First-principles data

Q: What does r2SCAN+D3(BJ) give for Ir2CuGa (Fm-3m)?
A: The formation energy is -0.17 eV per atom.

Q: What does r2SCAN give for Sb3Ga2N4As (R3m)?
A: The calculated band gap is 0.00 eV.

Task: estimate the PET-OMat-S (machine-learned potential) result for Mo2RhCo (Pmmm).
Answer: bulk modulus 250 GPa

Task: estimate the HSE06 result for ScHfRh2 (Fm-3m) (remark: doubtful: this method may have relaxed the cell to another structure than the given one).
Answer: density of states within about 0.4 eV of the Fermi level 0.508 states/eV per atom

Q: What does DD-PBE0 give for La2H2ClI3 (P3m1) (on the lattice of Y2H2ClI3)?
A: The calculated smallest direct gap is 4.277 eV.

Task: estimate the AM05 result for Cs2BaCaZnSe4 (Cm) (remark: doubtful: it includes the strain energy of another functional's geometry).
Answer: formation energy -1.38 eV per atom

Task: estimate the rMS-RPBEl result for ordered MgSe0.4Te0.6 (I-4m2).
Answer: formation energy -1.05 eV per atom

Q: What does PBEsol give for VMg3Se4 (P-43m)?
A: The density is 3.279 g/cm³, the mean distance to the nearest neighbour is 2.551 Å, the lattice constant a is 6.061 Å and the mean distance from the Mg site to its 4 nearest neighbours is 2.593 Å.

Q: What does BEEF-vdW give for BaCd2AgGe (I4mm)?
A: The density of states within about 0.2 eV of the Fermi level is 0.376 states/eV per atom.

Q: What does PET-OMat-S (machine-learned potential) give for SrBiSe3 (C2/m)?
A: The bulk modulus is 20 GPa.

Q: What does SevenNet-0 (machine-learned potential) give for CdZrO3 (cadmium zirconate) (Pnma)?
A: The bulk modulus is 160 GPa.

Q: What does PBEsol give for CaZn2SO6 (R-3)?
A: The electron effective mass is 0.39 electron masses.

Q: What does optB88-vdW give for La2NiZn (Fm-3m)?
A: The volume is 23.9 Å³ per atom.

Task: estimate the PET-OMAD-S (machine-learned potential) result for AuRhO2 (R-3m) (remark: without LO-TO splitting).
Answer: highest zone-center phonon 637 cm⁻¹

Q: What does MACE-MPA-0 (machine-learned potential) give for Li6BiSb (P4/mmm)?
A: The energy of mixing from Li3Sb and Li3Bi in the Fm-3m structure is 2.696 meV/atom.

Q: What does LAK give for Nb3CrC4 (Pm-3m) (+2% biaxial strain in the (001) plane)?
A: The magnetic moment is 0.31 μB per atom.